an O vacancy with added NH near the interface of amorphous SiO2 on amorphous InGaZnO4 (model 2), 3.2 Å into the amorphous InGaZnO4 from interface 1 by HSE06 (remark: one site in one model; a metastable level; the passivant doesn't stay bonded at the defect; includes a wider rearrangement of the stack; this method missed its lab check) → (+2/+1) charge transition level above the VBM of amorphous InGaZnO<sub>4</sub> 1.28 eV
an O vacancy with added NH near the interface of amorphous Al2O3 on amorphous InGaZnO4, 6.4 Å into the amorphous InGaZnO4 from interface 1 by TASK (remark: one site in one model; a metastable level in HSE06; the passivant doesn't stay bonded at the defect; the same calculation in HSE06 missed its lab check) → (+2/+1) charge transition level above the VBM of amorphous InGaZnO<sub>4</sub> 1.19 eV
O vacancy near the amorphous HfO<sub>2</sub>/amorphous InGaZnO<sub>4</sub> interface, at a depth of 4.0 Å in amorphous InGaZnO<sub>4</sub> from interface 1, 3-fold coordinated by Ga by TASK (remark: one site in one model; the glass itself may hold the carrier; includes a wider rearrangement of the stack; not converged with the cell's size; a lower structure may be missing; the same calculation in HSE06 missed its lab check) → (+2/0) charge transition level above the VBM of amorphous InGaZnO<sub>4</sub> 2.06 eV